Simulation summary

Co2TeSeS2 (Pm), 1:1 superlattice by r²SCAN → cell angle beta (conventional cell) 93.84 deg